Computed values

TlGeI3 (Pnma), Mg substituting for Tl, 1 in 8
functional: HSE06
substitution energy: 0.56 eV

chalcopyrite cadmium germanium diarsenide, Li-for-Cd substitution (Li_Cd), substitution level 1/8
functional: r²SCAN+SOC
remark: doubtful: it includes the strain energy of another functional's geometry
substitution energy: -0.08 eV

Mg-Rh-Sn compound Mg₂RhSn (P6₃/mmc), Pd-for-Rh substitution (Pd_Rh), substitution level 1/8
functional: r²SCAN+rVV10
substitution energy: -0.12 eV

ZrTiFe2 (P4/mmm), Mg substituting for Ti, 1 in 8
functional: r²SCAN+SOC
remark: doubtful: it includes the strain energy of another functional's geometry
substitution energy: 1.43 eV

La₂RhSe (lanthanum rhodium selenide) (R-3m), S-for-Se substitution (S_Se), substitution level 1/7
functional: PBEsol
substitution energy: -0.26 eV

Ca2Ir3NiGe4 (C222), In substituting for Ge (site 1 of 3), 1 in 12
functional: rMS-RPBEl
remark: doubtful: it includes the strain energy of another functional's geometry
substitution energy: 0.87 eV

HfZrTaSe₆ (hafnium zirconium tantalum selenide) (P3m1), Bi-for-Ta substitution (Bi_Ta), substitution level 1/4
functional: MACE-MPA-0 (machine-learned potential)
remark: doubtful: it includes the strain energy of another functional's geometry
substitution energy: 1.61 eV

Cd4STe3 (Pmm2), Ga substituting for Cd (next to 4 Te), 1 in 16
functional: rMS-RPBEl
remark: doubtful: it includes the strain energy of another functional's geometry
substitution energy: 0.89 eV

Ca2Ir3RhP4 (C222), Te substituting for P (site 1 of 3), 1 in 12
functional: PBEsol
substitution energy: 2.68 eV

Au-In-Sn compound Au₅In₉Sn (Cm), Pd-for-Au substitution (Pd_Au) (site 1 of 5), substitution level 1/15
functional: r²SCAN
substitution energy: -0.53 eV

Y3GeTe2 (C2/m), I substituting for Te (site 1 of 3), 1 in 12
functional: PBEsol
substitution energy: 0.85 eV

Au3SnSb2 (I4/mmm), Bi substituting for Sn, 1 in 5
functional: PBEsol
substitution energy: 0.28 eV

Zr₂ZnSi (zirconium zinc silicide) (C2), Nb-for-Zr substitution (Nb_Zr) (next to 3 Si and 4 Zn), substitution level 1/14
functional: r²SCAN
substitution energy: 0.69 eV

La-Ru-Ga compound La₅Ru₃Ga₂ (I2₁3), In-for-Ga substitution (In_Ga), substitution level 1/8
functional: PET-OMat-S (machine-learned potential)
substitution energy: 0.47 eV

Pd₂Sb (palladium antimonide) (Cc), Bi-for-Sb substitution (Bi_Sb) (9-fold site), substitution level 1/12
functional: MACE-MPA-0 (machine-learned potential)
substitution energy: 0.74 eV

chalcopyrite CdSnP2 (I-42d), Au substituting for Cd, 1 in 8
functional: PET-MAD-S 1.6 (machine-learned potential)
substitution energy: 0.89 eV